First-principles data

1. N$_{4}$TaW$_{3}$ [C2, No. 5]: MACE-MPA-0 (machine-learned potential) volume 10.3 Å³ per atom
2. HgO$_{2}$Sr [R$\bar{3}$m, No. 166], (10$\bar{1}$0)-oriented surface, t$_{film}$ = 11.0 Å: r2SCAN meta-GGA work function 3.81 eV
3. Nb$_{2}$Pd$_{5}$Ru [Pbam, No. 55], neutral N interstitial, relative to the pure elements, supercell of 32 atoms: HSE06 hybrid DFT (remark: doubtful: it includes the strain energy of another functional's geometry) formation energy 0.80 eV
4. AlOSr$_{3}$ [Pm$\bar{3}$m, No. 221]: MACE-MPA-0 (machine-learned potential) formation energy -1.21 eV per atom
5. LiNbO3-type ZnTiO3 [R3c], P substituting for O, 1 in 24: PBEsol+U net spin moment of the cell 1 μB, largest spin moment on one atom 0.311 μB
6. Ca2AgAl7 [P4mm], neutral Ag vacancy, 40-atom cell: DFT (PBEsol) density of states within about 0.4 eV of the Fermi level 0.289 states/eV per atom
7. FeGaPt$_{3}$ [C2/c, No. 15], (010)-oriented surface, t$_{film}$ = 7.2 Å: HSE06 hybrid DFT work function 4.98 eV
8. Cs2TeCl4I2 [I4/mmm], neutral I-on-Te antisite, 36-atom cell: DFT (PBEsol) (remark: doubtful) net spin moment of the cell 0.500 μB, largest spin moment on one atom 0.146 μB